Calculated properties

| Compound | Symmetry | System | Theory | Result |
|---|---|---|---|---|
| Mg-Y-Ag compound MgY2Ag | Fm-3m | - | DFT-HSE06 | calculated band gap 0.00 eV |
| NbW8 | I4/mmm | +3% biaxial strain in the (001) plane | vdW-DF-cx | density of states within about 0.2 eV of the Fermi level 0.438 states/eV per atom |
| CsCaClBr2 | Cmcm | - | DFT-r2SCAN | energy of formation -2.43 eV/atom |
| Ti2MoTe6 | C2/m | - | PBEsol+DMFT | largest lasting moment of a d shell in the paramagnet 0.833 μB; largest instantaneous moment of a d shell 1.998 μB; mass enhancement of the quasiparticles 1.462 |